First-principles data

Compound	Symmetry	Functional	Remark	Result
Zr2FePdSb2	I-42d	r²SCAN	-	elastic constant C11 231 GPa; elastic constant C12 93.8 GPa; elastic constant C13 87.7 GPa; elastic constant C33 242 GPa; elastic constant C44 67.0 GPa; elastic constant C66 62.1 GPa
L12 Al3Y	-	r²SCAN	-	elastic constant C11 176 GPa; elastic constant C12 35.5 GPa; elastic constant C44 70.5 GPa
Cs3GeTe3	C2/c	r²SCAN+rVV10	-	elastic constant C11 28.3 GPa; elastic constant C12 8.9 GPa; elastic constant C13 8.8 GPa; elastic constant C22 26.6 GPa; elastic constant C23 4.9 GPa; elastic constant C33 21.3 GPa
Ag6SeS2	C2/m	r²SCAN	elastically unstable	elastic constant C46 3.8 GPa
monoclinic HfS2	No. 11	r²SCAN	-	elastic constant C44 39.9 GPa; elastic constant C55 39.1 GPa; elastic constant C66 55.9 GPa; elastic constant C15 -8.4 GPa; elastic constant C25 2.4 GPa; elastic constant C35 -16.5 GPa
triclinic V3RhS6	No. 2	r²SCAN	-	elastic constant C24 -0.4 GPa; elastic constant C25 -5.1 GPa; elastic constant C26 -2.6 GPa; elastic constant C34 0.6 GPa; elastic constant C35 1.8 GPa; elastic constant C36 -0.2 GPa
La2NiIr	Amm2	r²SCAN	-	elastic constant C11 101 GPa; elastic constant C12 71.7 GPa; elastic constant C13 71.1 GPa; elastic constant C22 110 GPa; elastic constant C23 52.0 GPa; elastic constant C33 86.7 GPa
cubic Ir2Si	No. 225	r²SCAN	-	elastic constant C11 483 GPa; elastic constant C12 173 GPa; elastic constant C44 40.6 GPa